Computed values

GGA-PBEsol predicts that ordered Hg0.5Zn0.5Se (P3m1, #156) (remark: doubtful) has a C44 of 16.82 GPa, a polycrystalline Poisson's ratio ν (Hill average) of 0.350, an aggregate compressional wave velocity V_P of 3.419 km s⁻¹, a polycrystalline shear wave velocity of 1.642 km s⁻¹ and a Θ_D (elastic) of 186.5 K. PET-OMat-S (machine-learned potential) gives As1 Bi1 Ga2 (P-4m2, #115) (pressure: 2 GPa) a V/N of 22.5 Å3/atom.